DFT results

Calculations on the aqueous equilibrium [WO2Cl(OH)(H2O)2] + Cl⁻ + H⁺ ⇌ [WO2Cl2(H2O)2] + H2O with ωB97M-V/SMD//B3LYP-D4 with no outer waters and a literature proton hydration energy (remark: not checked against measurements, and ωB97M-V/SMD's mean absolute error on binding constants is 8.1 log units) yield a log10 of the equilibrium constant at 25 °C of 0.7 and a standard Gibbs energy of reaction at 25 °C of -3.9 kJ/mol. With ωB97M-V/SMD//B3LYP-D4 with no outer waters, we obtain for the aqueous equilibrium [Ti(OH)4(H2O)2] + C5H2F6O2 ⇌ [Ti(C5HF6O2)(OH)3(H2O)] + 2 H2O (ligand, in any protonation state: hexafluoroacetylacetonate) (remark: not checked against measurements, and ωB97M-V/SMD's mean absolute error on binding constants is 8.1 log units) a log10 of the equilibrium constant at 25 °C of 11.2 and a standard Gibbs energy of reaction at 25 °C of -63.9 kJ/mol.